According to DFT-r2SCAN, an O atom (bonded to 1 In, 1 Ga and 1 Zn; 2.38 Å from the defect) at interstitial H (charge -1; as H on metal; nearest metals Ga at 1.6 Å, Ga at 2.2 Å, In at 2.2 Å, Ga at 2.8 Å and Zn at 3.0 Å) in non-crystalline InGaZnO₄ formed by cooling at 270 kelvin per picosecond (remark: such values missed their lab check; a learned potential made the glass; usually not the lowest form at this charge) has a ¹⁷O NMR quadrupolar coupling parameter C_Q of 5.71 MHz and a ηQ of 0.33.